reaction CN* → C* + N* on Ir(211) precovered with 3.7 CHC per nm², simulation cell of 1.09 nm² in the surface plane; harmonic transition-state theory on RPBE//rev-vdW-DF2 (remark: the barrier may be far too high, as the path may not begin at the reactant's lowest pose; the layer rearranges into a higher form than its reference, and a lower one may exist; the search may have missed a lower arrangement of the layer); log10 of the forward rate constant in s⁻¹ (200 °C) -10.5; log10 of the forward rate constant in s⁻¹ (300 °C) -6.5; log10 of the forward rate constant in s⁻¹ (400 °C) -3.8; log10 of the backward rate constant in s⁻¹ (300 °C, per site at unit coverages) 1.3
decomposition of surface-bound N2H4 to surface-bound NH2NH and H on Rh(211) with 5.6 coadsorbed Cl atoms per nm², simulation cell of 1.07 nm² in the surface plane; harmonic transition-state theory on RPBE//rev-vdW-DF2 (remark: the layer rearranges into a higher form than its reference, and a lower one may exist); log10 of the forward rate constant in s⁻¹ (200 °C) 0.6; log10 of the forward rate constant in s⁻¹ (300 °C) 2.8; log10 of the forward rate constant in s⁻¹ (400 °C) 4.4; log10 of the backward rate constant in s⁻¹ (300 °C, per site at unit coverages) 6.0
the reaction CH3CH2OH* → CH3CH2O* + H* on Mo(110) precovered with 10.7 O per nm², 1.12 nm² cell; harmonic transition-state theory on r2SCAN+rVV10//rev-vdW-DF2 (remark: the same calculation in rev-vdW-DF2 missed its lab check on clean surfaces' barriers; the layer has a lower arrangement that the search missed); log10 of the forward rate constant in s⁻¹ (200 °C) 6.5; log10 of the forward rate constant in s⁻¹ (300 °C) 7.6; log10 of the forward rate constant in s⁻¹ (400 °C) 8.4
reaction Ru(Me-amd)2(CO)2* + O* → Ru(Me-amd)(CO)2* + CH3NC(CH3)(O)NCH3* on Ru(10-15) precovered with 5.9 O per nm², 1.69 nm² cell, Me-amd: N,N'-dimethylacetamidinate; harmonic transition-state theory on r2SCAN+rVV10//rev-vdW-DF2 (remark: the same calculation in rev-vdW-DF2 missed its lab check on clean surfaces' barriers; the layer rearranges into a higher form than its reference, and a lower one may exist; the search may have missed a lower arrangement of the layer; the path's real top is probably higher; only an estimate, as no saddle converged; may be too fast, as any rise to the separated fragments isn't counted); log10 of the forward rate constant in s⁻¹ (200 °C, per site at unit coverages) -2.1; log10 of the forward rate constant in s⁻¹ (300 °C, per site at unit coverages) 0.3; log10 of the forward rate constant in s⁻¹ (400 °C, per site at unit coverages) 2.0